Task: estimate the PET-MAD-S 1.6 (machine-learned potential) result for CuSnPTe (space group R3m).
Answer: lowest optical phonon at the zone centre (negative if imaginary) 41.27 cm⁻¹

Task: estimate the HSEsol+SOC result for CaScB$_{4}$ (space group P6/mmm).
Answer: lowest optical phonon at the zone centre (negative if imaginary) 211.8 cm⁻¹

Task: estimate the DFT (r2SCAN) result for CsAgMgTe2 (space group I-4m2) (on the lattice of CsAgCdTe2).
Answer: lowest optical phonon at the zone centre (negative if imaginary) 41.43 cm⁻¹, mean electronic relative permittivity 5.346, long-wavelength refractive index (mean over directions) 2.312 and birefringence (extraordinary less ordinary index) -0.172

Task: estimate the MACE-MPA-0 (machine-learned potential) result for TiVAs (space group P4/nmm).
Answer: lowest optical phonon at the zone centre (negative if imaginary) 76.76 cm⁻¹

Q: What does optPBE-vdW give for Cs$_{2}$H$_{6}$GeO$_{6}$ (space group R$\bar{3}$)?
A: The lowest optical phonon at the zone centre (negative if imaginary) is 59.14 cm⁻¹.

Task: estimate the PET-MAD-S 1.6 (machine-learned potential) result for CdZn$_{3}$S$_{3}$Se (space group R3m) (+4.5% shear strain between [0001] and [11-20]).
Answer: lowest optical phonon at the zone centre (negative if imaginary) 39.11 cm⁻¹

Q: What does MACE-MPA-0 (machine-learned potential) give for AgGaGe$_{5}$ (space group P4/mmm)?
A: The lowest optical phonon at the zone centre (negative if imaginary) is -46.90 cm⁻¹.

Q: What does DFT (PBEsol) give for Na$_{3}$In$_{2}$GaO$_{6}$ (space group P$\bar{3}$1m)?
A: The lowest optical phonon at the zone centre (negative if imaginary) is 80.26 cm⁻¹, the mean electronic relative permittivity is 3.835, the long-wavelength refractive index (mean over directions) is 1.958 and the birefringence (extraordinary less ordinary index) is -0.227.

Q: What does DFT (PBEsol) give for P$_{3}$O$_{4}$Br (space group P4/mmm)?
A: The lowest optical phonon at the zone centre (negative if imaginary) is -395.0 cm⁻¹, the reflectance at 589 nm is 40.03 %, the refractive index at 589 nm is 4.117, the extinction coefficient at 589 nm is 1.129, the refractive index at 193 nm is 1.817 and the extinction coefficient at 193 nm is 2.143.

Task: estimate the PET-OMat-S (machine-learned potential) result for Li$_{2}$BaAsP (space group I4mm).
Answer: lowest optical phonon at the zone centre (negative if imaginary) 109.2 cm⁻¹

Q: What does DFT (r2SCAN) give for Zr$_{5}$Zn (space group P$\bar{6}$2m)?
A: The lowest optical phonon at the zone centre (negative if imaginary) is 70.72 cm⁻¹.

Q: What does rVV10 give for Al$_{4}$S$_{4}$BrClI$_{2}$ (space group P1)?
A: The lowest optical phonon at the zone centre (negative if imaginary) is 37.26 cm⁻¹.

Q: What does DFT (PBEsol) give for Cu$_{3}$VS$_{2}$Te$_{2}$ (space group Cmm2)?
A: The lowest optical phonon at the zone centre (negative if imaginary) is 69.40 cm⁻¹.

Task: estimate the DFT (PBEsol) result for Pb$_{2}$MgSSe$_{2}$ (space group Imm2) (+1.5% uniaxial strain along [100]).
Answer: lowest optical phonon at the zone centre (negative if imaginary) 42.85 cm⁻¹

Q: What does PET-OMAD-S (machine-learned potential) give for In$_{7}$P$_{4}$Sb$_{3}$ (space group R3m)?
A: The lowest optical phonon at the zone centre (negative if imaginary) is 22.78 cm⁻¹, the mean lattice thermal conductivity at 300 K is 5.490 W/(m K), the lattice thermal conductivity across the c axis at 300 K is 6.065 W/(m K), the lattice thermal conductivity along the c axis at 300 K is 4.340 W/(m K) and the mean lattice thermal conductivity at 300 K with a single isotope of each element is 5.502 W/(m K).

Task: estimate the DFT (PBEsol) result for Y$_{3}$GaO$_{6}$ (space group Cmc2$_{1}$) (at 12 GPa).
Answer: lowest optical phonon at the zone centre (negative if imaginary) 94.08 cm⁻¹

Q: What does DFT (r2SCAN) give for Ca$_{2}$LaTaO$_{6}$ (space group C2/m)?
A: The lowest optical phonon at the zone centre (negative if imaginary) is -37.26 cm⁻¹, the mean electronic relative permittivity is 4.116 and the long-wavelength refractive index (mean over directions) is 2.029.

Task: estimate the PET-OMat-S (machine-learned potential) result for LiCa$_{2}$AgBr$_{6}$ (space group R3) (+3% uniaxial strain along [1-100]).
Answer: lowest optical phonon at the zone centre (negative if imaginary) 32.77 cm⁻¹

Task: estimate the DFT (r2SCAN) result for BeZn2Te3 (space group Imm2).
Answer: lowest optical phonon at the zone centre (negative if imaginary) 59.37 cm⁻¹, mean lattice thermal conductivity at 300 K 16.17 W/(m K) and mean lattice thermal conductivity at 300 K with a single isotope of each element 16.99 W/(m K)

Q: What does DFT (PBEsol) give for BaMgIn$_{3}$ (space group I$\bar{4}$m2) (+1% biaxial strain in the (001) plane)?
A: The lowest optical phonon at the zone centre (negative if imaginary) is 42.91 cm⁻¹.

Q: What does DFT (PBEsol) give for In$_{4}$NP$_{2}$As (space group Pmm2)?
A: The lowest optical phonon at the zone centre (negative if imaginary) is 45.36 cm⁻¹.

Task: estimate the SevenNet-0+D3(BJ) (machine-learned potential) result for AgZn$_{2}$InO$_{4}$ (space group I$\bar{4}$2m).
Answer: lowest optical phonon at the zone centre (negative if imaginary) 52.56 cm⁻¹

Task: estimate the B3LYP+SOC result for stannite Cu2CdSiTe4 (space group I-42m) (+1.5% biaxial strain in the (001) plane).
Answer: lowest optical phonon at the zone centre (negative if imaginary) 47.97 cm⁻¹

Q: What does DFT (PBEsol) give for Ba$_{2}$Lu$_{2}$O$_{5}$ (space group P4/mmm) (+1.5% biaxial strain in the (001) plane)?
A: The lowest optical phonon at the zone centre (negative if imaginary) is -33.64 cm⁻¹, the mean electronic relative permittivity is 4.440, the long-wavelength refractive index (mean over directions) is 2.107 and the birefringence (extraordinary less ordinary index) is 0.038.

Task: estimate the DFT (PBEsol) result for ZnGa$_{4}$P$_{4}$S (space group R3m) (+1% biaxial strain in the (11-20) plane).
Answer: lowest optical phonon at the zone centre (negative if imaginary) 54.72 cm⁻¹, mean electronic relative permittivity 9.796 and long-wavelength refractive index (mean over directions) 3.130

Task: estimate the DFT (PBEsol) result for ScZrTi$_{2}$Sb$_{2}$ (space group I4mm).
Answer: lowest optical phonon at the zone centre (negative if imaginary) 97.75 cm⁻¹

Task: estimate the r2SCAN+D3(BJ)-ATM result for diamond (C) (+2.25% shear strain between [001] and [110]).
Answer: lowest optical phonon at the zone centre (negative if imaginary) 1297 cm⁻¹, mean electronic relative permittivity 5.792 and long-wavelength refractive index (mean over directions) 2.407
Experiment gives unstrained C (diamond, Fd-3m) an electronic permittivity of 5.66 and a refractive index of 2.417 (white light).

Task: estimate the DFT (PBEsol) result for ZnCdN12 (space group P1).
Answer: lowest optical phonon at the zone centre (negative if imaginary) 49.26 cm⁻¹, mean electronic relative permittivity 3.068 and long-wavelength refractive index (mean over directions) 1.752

Task: estimate the DFT (PBEsol) result for YBi3O4Se2 (space group Amm2) (+1% biaxial strain in the (001) plane).
Answer: lowest optical phonon at the zone centre (negative if imaginary) 53.32 cm⁻¹, mean electronic relative permittivity 10.68 and long-wavelength refractive index (mean over directions) 3.269

Task: estimate the DFT (LDA) result for PbO$_{2}$ (space group I4$_{1}$/amd) (+3% biaxial strain in the (100) plane, other dimensions held).
Answer: lowest optical phonon at the zone centre (negative if imaginary) 53.26 cm⁻¹

Q: What does MACE-MPA-0+D3(BJ) (machine-learned potential) give for BiSBr (space group P21/m) (-0.8% biaxial strain in the (100) plane)?
A: The lowest optical phonon at the zone centre (negative if imaginary) is 39.66 cm⁻¹.

Task: estimate the MACE-MPA-0 (machine-learned potential) result for TiAl$_{3}$ (space group Pm$\bar{3}$m) (at 12 GPa).
Answer: lowest optical phonon at the zone centre (negative if imaginary) 277.3 cm⁻¹